Simulation summary

r2SCAN meta-GGA predicts that F segregated at the Σ9 (221)[1-10] symmetric tilt grain boundary in fcc Ir (solute replacing Ir at 1.5 Å from the GB plane, coverage of 1 atom per 0.89 nm²) (remark: this method missed its lab check) has an energy change on moving the solute from a substitutional site in bulk Ir to the segregation site of -0.96 eV.